{"formula": "ordered Ga0.5Sc0.25In0.25N", "sg": "No. 166", "xc": "DFT-PBEsol", "electron effective mass [m₀]": 0.30}
{"formula": "Cd1 O6 P2", "sg": "No. 162", "xc": "DFT-r2SCAN", "remark": "doubtful: it includes the strain energy of another functional's geometry", "formation energy per atom [eV per atom]": -2.04}